Simulation summary

formula & functional & remark & metal work function after separation from the dielectric [eV] & W$_{sep}$ (unrelaxed) [J/m^2] \\
\hline
Ti$_3$Sn on a-ZrO$_2$ & r²SCAN & a learned potential made the glass & 3.60 & 3.43 \\
RuW on amorphous HfO2 & r²SCAN & a learned potential made the glass & 4.33 & 2.35 \\
PtSi3 on amorphous HfO2 & r²SCAN & a learned potential made the glass & 4.76 & 2.30 \\
LuPt on a-Al$_2$O$_3$ & r²SCAN & a learned potential made the glass & 3.14 & 2.40 \\
Pt$_3$Y on a-Al$_2$O$_3$ & r²SCAN & a learned potential made the glass & 3.56 & 1.85 \\
Ni$_3$Pt on a-HfO$_2$ & r²SCAN & a learned potential made the glass & 4.52 & 1.91 \\
AlSc on a-HfO$_2$ & r²SCAN & a learned potential made the glass & 3.11 & 3.40 \\
Pb$_3$Ta on a-Al$_2$O$_3$ & r²SCAN & a learned potential made the glass & 3.92 & 0.271 \\
Ta$_3$Co on a-ZrO$_2$ & r²SCAN & a learned potential made the glass & 4.08 & 3.92 \\
Hf$_3$Y on a-HfO$_2$ & r²SCAN & a learned potential made the glass & 3.15 & 3.58 \\
Rh3Sr on amorphous HfO2 & r²SCAN & a learned potential made the glass & 2.57 & 2.45 \\
Nb3W on amorphous ZrO2 & r²SCAN & a learned potential made the glass & 3.91 & 3.43 \\
Zr$_3$Hf on a-Al$_2$O$_3$ & r²SCAN & a learned potential made the glass & 3.40 & 3.56 \\
Ir$_3$Ti on a-HfO$_2$ & r²SCAN & a learned potential made the glass & 4.19 & 2.60 \\
AlCu on a-ZrO$_2$ & r²SCAN & a learned potential made the glass & 4.22 & 1.82 \\
Ga$_3$W on a-Al$_2$O$_3$ & r²SCAN & a learned potential made the glass & 4.30 & 0.809 \\
Lu$_3$Pt on a-HfSiO$_4$ & r²SCAN & a learned potential made the glass & 2.98 & 2.80 \\
TiY on a-ZrO$_2$ & r²SCAN & a learned potential made the glass & 3.14 & 4.76 \\
MoSc on a-ZrO$_2$ & r²SCAN & a learned potential made the glass & 3.21 & 4.43 \\
Al$_3$Pt on a-HfO$_2$ & r²SCAN & a learned potential made the glass & 4.14 & 2.22 \\
AlIn on a-Al$_2$O$_3$ & r²SCAN & a learned potential made the glass & 4.05 & 1.05 \\
Mo$_3$Mn on a-Al$_2$O$_3$ & r²SCAN & a learned potential made the glass & 3.99 & 2.30 \\
Ru$_3$Ba on a-Al$_2$O$_3$ & r²SCAN & a learned potential made the glass & 2.24 & 1.33 \\
FeRu on amorphous HfO2 & r²SCAN & a learned potential made the glass & 4.46 & 2.14 \\